First-principles data

Compound; Space group; Case; Method; Remark; Result
LiAuAl₂Se₄; I4̄2m, tetragonal; -; LDA (VWN); doubtful; hole effective mass (harmonic mean over directions) 0.829 m_e
GdAgOSe; P4/nmm, tetragonal; -; GGA-PBEsol; -; mean atomic volume 18 Å3/atom
Fe₄CoGa₅; P4/mmm, tetragonal; -1% biaxial strain in the (001) plane; SevenNet-l3i5 (machine-learned potential); -; "total energy per atom referenced to zero strain 0.611 meV atom⁻¹; average in-plane stress (tensile positive) -0.782 GPa"
LaPd; P63/mmc; -; DFT-LDA; -; mean atomic volume 25 Å3/atom
Fe₂PdNi₅; Pbam, orthorhombic; +1% biaxial strain in the (001) plane; EAM (force field); -; "total energy per atom referenced to zero strain 0.852 meV atom⁻¹; average in-plane stress (tensile positive) 1.107 GPa"
Sc₄AsSb₂Bi; P2/m, monoclinic; -; r²SCAN; -; calculated bandgap energy 0.0 eV
Al₂Se₅; C2/m, monoclinic; at 1.5 GPa; M05-2X; -; calculated bandgap energy 4.2 eV
VSn₂PtSe₈; P3m1, trigonal; -1.6% uniaxial strain along [0001]; HSEsol; -; highest spin magnetic moment among all atomic sites 1.592 μ_B